DFT results

At the r2SCAN+rVV10 level, antipolar orthorhombic (Pbca) HfO2 with Ce on 6.25% of the cation sites, with the dopants filling adjacent cation planes in turn, normal to the polar phase's c axis (Hf30Ce2O64 cell at its equilibrium lattice parameters) shows an effective coordination number around Ce of 6.8, a mean Ce bond length of 2.259 Å, an effective coordination number around Hf of 6.9, a mean Hf bond length of 2.137 Å, an effective coordination number around O of 3.4 and a mean O bond length of 2.140 Å.